First-principles data

gaseous Ru(dmae)2, name: bis(2-dimethylaminoethoxo)ruthenium
functional: r²SCAN-D4//ωB97X-D3(BJ)
remark: not checked against measurements; a ground state's spin is unsure
vertical ionization energy: 5.64 eV
adiabatic ionization energy: 5.56 eV
adiabatic electron affinity: 0.29 eV

the gas-phase dissociative electron attachment e⁻ + InHF → InF⁻ + H
functional: CCSD(T)//ωB97X-D3(BJ)
remark: not checked against measurements
thermochemical threshold energy at 0 K: 0.44 eV

ZrO2 in the polar orthorhombic Pca2_1 structure with Al replacing 6.25% and Sc replacing 6.25% of the cations, charge-balanced by vacancies on 3.12% of the O sites, stress-free, one quasi-random Zr28Al2Sc2O62 cell, single domain, axis 1 the long one and 3 along the polarization as counted from fluorite
functional: r²SCAN+rVV10
remark: not checked against measurements; a more distorted form of the stress-free polar phase is lower
piezoelectric constant d33: -5.4 pm/V
piezoelectric constant d31: 2.9 pm/V
piezoelectric constant d32: -3.4 pm/V
piezoelectric constant d15: 1.1 pm/V
piezoelectric constant d24: 13.5 pm/V
piezoelectric constant d33,f of a clamped film (along c): -5.69 pm/V

BAs in F-43m, Lomer dislocation, Burgers vector 1/2⟨110⟩, line along ⟨110⟩, glide plane (001), core structure: 5/7 ring, dipole array with cores 16 Å apart
functional: dielectric-dependent r²SCAN hybrid on r²SCAN geometries
remark: the same calculation in HSE06 missed its lab check; the crystal between the cell's cores is strongly sheared
highest filled level above the bulk valence band (over both cores, with a bulk gap of 1.9 eV): 0.24 eV
lowest empty level above the bulk valence band (over both cores, with a bulk gap of 1.9 eV): 1.36 eV

SiH4 adsorbed on Si(100)-(2×1), with one Br on each dimer atom, coverage 0.85 per nm², intact
functional: RPA+rSE@PBEsol//r²SCAN+rVV10
remark: not checked against measurements
adsorption energy (negative if bound): -0.15 eV

SiCl3OC(CH3)(CHC(CH3)(O)) adsorbate on the Si-terminated (111) surface of NiSi2
functional: detailed balance with unit sticking on r²SCAN+rVV10//rev-vdW-DF2
remark: the same calculation in rev-vdW-DF2 missed its lab check on binding energies; a lower, chelated state may have been missed
log10 of the desorption rate constant in s⁻¹ (200 °C): 0.0
log10 of the desorption rate constant in s⁻¹ (300 °C): 3.3
log10 of the desorption rate constant in s⁻¹ (400 °C): 5.7

wurtzite GaN with La on 33.3% of the cation sites, (0001) film at +1% biaxial strain, one quasi-random Ga32La16N48 cell, single domain
functional: DFT (r2SCAN)
remark: the same calculation in r2SCAN+rVV10 missed its lab check
piezoelectric constant d33,f of a clamped film (along its normal): 5.26 pm/V

initially clean W(110) after adsorption of 21.2 F atoms per nm², 0.85 nm² cell
functional: r²SCAN+rVV10
remark: a rebuilt layer, which a real surface needn't reach
mean Bader charge before the modification (surface W bonded to 3 F of the added atoms): -0.07 e
mean Bader charge after the modification (surface W bonded to 3 F of the added atoms): 0.78 e
mean length of the intact back bonds to W before the modification (surface W bonded to 3 F of the added atoms): 2.716 Å
mean length of the intact back bonds to W after the modification (surface W bonded to 3 F of the added atoms): 2.733 Å

missing O atom with N added, near the boundary of amorphous Al2O3 on amorphous InGa3Zn2O8, 0.7 Å into the amorphous Al2O3 from interface 1
functional: hybrid DFT (HSE06)
remark: one site in one model; a lower structure may be missing; not checked against measurements
binding energy (positive if bound) relative to a free N atom (Fermi level at the CBM of amorphous InGa3Zn2O8): 4.66 eV

gaseous CoH(CO), name: carbonylhydridocobalt
functional: binary-encounter-Bethe (BEB) theory on Hartree-Fock orbitals with an ωB97M-V threshold
remark: not checked against measurements; Hartree-Fock's electronic state may differ from DFT's
total electron-impact ionization cross section at 10 eV: 0.159 Å²
total electron-impact ionization cross section at 12 eV: 0.637 Å²
total electron-impact ionization cross section at 15 eV: 1.35 Å²
total electron-impact ionization cross section at 20 eV: 2.47 Å²
total electron-impact ionization cross section at 30 eV: 4.30 Å²
total electron-impact ionization cross section at 50 eV: 5.89 Å²

InGaZnO4 in P2/m, Si on the Ga site, Ga and Zn ordered in rows, charge +1, Cs symmetry, local vibrational mode: the highest of 4, mainly a stretch of O-Si
functional: HSE06 at r²SCAN's lattice
remark: its lab check passed, but had no case like this
harmonic wavenumber: 906 cm-1

a single Pt adatom on bare β-Si3N4(0001)
functional: transition-state theory on PBEsol with r²SCAN+rVV10's prefactor
remark: the same calculation in r2SCAN+rVV10 missed its lab check on barriers; the surface is metastable, as it has a lower form
rate per path of hopping in the easiest direction (25 °C): 1.7e-30 s⁻¹
rate per path of hopping in the easiest direction (100 °C): 5.5e-22 s⁻¹
rate per path of hopping in the easiest direction (250 °C): 2.7e-12 s⁻¹
rate per path of hopping in the easiest direction (400 °C): 6.5e-07 s⁻¹

amorphous In-Ga-O with In:Ga = 1:5, O atom (bonded to 2 In and 2 Ga; 2.99 Å from the defect) at an O vacancy holding one H (charge -1; as H on metal; the missing O was bonded to 1 In and 3 Ga; nearest metals Ga at 1.5 Å, Ga at 2.1 Å, Ga at 2.1 Å, In at 2.3 Å and In at 3.5 Å)
functional: DFT (r2SCAN)
remark: not checked against measurements; a learned potential made the glass; metals trap two of the electrons, and in HSE06 such forms are almost never as stable as charge +1; without the cell's charged background, about 0.2 eV higher per unit of positive charge; with the core hole its sign may differ
initial-state O 1s binding-energy shift (relative to its element's mean in the defect-free film): 0.30 eV
initial-state O 1s binding-energy shift (relative to the same atom without the defect): 0.12 eV

m-HfO2 (P21/c), clamped to the polar phase's (101) plane at +3% biaxial strain, in its own lowest orientation
functional: HSE06 on r²SCAN+rVV10 geometries
remark: not checked against measurements
theoretical band gap: 6.10 eV

substitutional Mo (Si site) at the (110) twin boundary of NiSi in the MnP structure, 1.47 solute atoms per nm²
functional: LAK + Landauer transport
remark: the same calculation in r2SCAN missed its lab check on pure metals' clean boundaries; may not be converged
specific resistance added to the clean boundary's: 0.51 fΩ m²
specific resistance: 1.70 fΩ m²
mean electron reflection probability: 50.4 %
Landauer conductance per area: 0.2972 ×10¹⁵ S/m²

amorphous In-Ga-Zn oxide (In:Ga:Zn = 2:1:2), O atom (bonded to 1 In and 3 Zn at 1.92 to 2.12 Å), defect-free, quenched sample 2
functional: r²SCAN with semicore states
remark: such values missed their lab check; a learned potential made the glass
quadrupole coupling C_Q of ¹⁷O: 1.79 MHz